Computed values

gaseous CrO2(OH)(OiPr)⁻, doublet, anion of: hydroxo(isopropoxo)dioxochromium by ωB97X-D3(BJ) => shortest distance from the central chromium atom to a ligand oxygen atom 1.587 angstrom, maximum centre-to-ligand Cr–O distance 1.837 angstrom, θ_min(O–Cr–O) 94 deg, maximum O-Cr-O angle 117 deg